Y6Mg23C (Fm-3m) by DFT (r2SCAN) => second-order elastic constant C11 64.5 GPa, second-order elastic constant C12 33.4 GPa, second-order elastic constant C44 37.2 GPa
Ca4Mn3SbO12 (P-1) by r2SCAN+U => total spin moment (SOC included) 10.00 μB per formula unit
YPd6Ga4 (P-6m2) by DFT (r2SCAN) => worst-axis resistivity scaling figure of merit ρ0 × λ 15.6 ×10⁻¹⁶ Ω m²
Y8AuSe4S3 (R-3m) by DFT (r2SCAN) => second-order elastic constant C11 135 GPa, second-order elastic constant C12 47.9 GPa, second-order elastic constant C13 60.8 GPa, second-order elastic constant C33 119 GPa, second-order elastic constant C44 61.3 GPa, second-order elastic constant C14 -25.7 GPa